{"compound": "triclinic VO(SO4)·6H2O", "space_group": "P-1, no. 2", "method": "r2SCAN+U+rVV10", "Vzz(V) [×10²¹ V/m²]": -1.30, "asymmetry parameter of the electric field gradient at V": 0.47, "modulus of the vanadium nuclear quadrupole coupling e²Qq/h [MHz]": 1.64, "highest nuclear quadrupole resonance frequency of vanadium [MHz]": 0.343, "Vzz(S) [×10²¹ V/m²]": 0.90, "asymmetry parameter of the electric field gradient at S": 0.19}
{"compound": "orthorhombic RbZnAlAs2", "space_group": "Cmme, no. 67", "method": "r2SCAN + SOC", "magnitude of the valence-band spin splitting [meV]": 0.00, "k-linear spin-splitting coefficient of the valence band [eV Å]": 0.00, "conduction-band spin splitting [meV]": 0.00, "k-linear conduction-band spin-splitting coefficient [eV Å]": 0.00}
{"compound": "orthorhombic CsScVF6", "space_group": "Imma, no. 74", "method": "r2SCAN+U", "me* along b [m₀]": 1.9, "me* along c [m₀]": 38}
{"compound": "tetragonal SrCu4Ga2", "space_group": "I4/mcm, no. 140", "method": "r2SCAN", "orbital-resolved DOS at EF for Sr 4d (eV⁻¹ per Sr atom)": 0.49, "orbital-resolved DOS at EF for Cu 3d (eV⁻¹ per Cu atom)": 0.13, "orbital-resolved DOS at EF for Ga 4s (eV⁻¹ per Ga atom)": 0.047, "orbital-resolved DOS at EF for Ga 4p (eV⁻¹ per Ga atom)": 0.63}